| formula | case | functional | remark | result |
|---|---|---|---|---|
| unsupported 8-cation-layer HfO<sub>2</sub> (110) slab cleaved from the tetragonal P42/nmc phase | bare slab, Miller indices for a 3.6 × 3.6 × 5.2 Å cell | r²SCAN+rVV10 | not checked against measurements; it may have no barrier to the lower form; only metastable | effective coordination number in cation layer 1 (counted from the surface, mean of both faces) 4.9; effective coordination number in cation layer 2 (counted from the surface, mean of both faces) 6.3; effective coordination number in cation layer 3 (counted from the surface, mean of both faces) 6.6; effective coordination number in cation layer 4 (counted from the surface, mean of both faces) 6.7 |
| polar o-phase (Pca21) ZrO<sub>2</sub> (101) film with 8 layers of metal ions and vacuum on both sides | 37 Å² surface cell with 1 N on the positive face and 1 F on the negative, each in place of one O, polar along [001] | r²SCAN+rVV10 | not checked against measurements | effective coordination number in cation layer 1 (counted from the polarization's positive face) 5.2; effective coordination number in cation layer 2 (counted from the polarization's positive face) 6.4; effective coordination number in cation layer 3 (counted from the polarization's positive face) 6.8; effective coordination number in cation layer 4 (counted from the polarization's positive face) 6.8; effective coordination number in cation layer 5 (counted from the polarization's positive face) 6.6; effective coordination number in cation layer 6 (counted from the polarization's positive face) 6.7 |
| polar o-phase (Pca21) Hf<sub>0.5</sub>Zr<sub>0.5</sub>O<sub>2</sub> (110) film with 8 layers of metal ions and vacuum on both sides | polar c axis, alternating Hf/Zr planes, 1 × (O → 2 Cl) per 37 Å² surface cell on each side | r²SCAN+rVV10 | not checked against measurements | effective coordination number in cation layer 1 (counted from the surface, mean of both faces) 5.8; effective coordination number in cation layer 2 (counted from the surface, mean of both faces) 6.2; effective coordination number in cation layer 3 (counted from the surface, mean of both faces) 6.8; effective coordination number in cation layer 4 (counted from the surface, mean of both faces) 6.7 |